Simulation summary

r²SCAN+SOC gives rhombohedral titanium tantalum carbide Ti₇TaC₄ (R3m) a ΔEf of -0.77 eV/atom.
PET-OMAD-S (machine-learned potential) predicts that Ga4As3Sb (P-4m2) has a ΔEf of -0.25 eV/atom.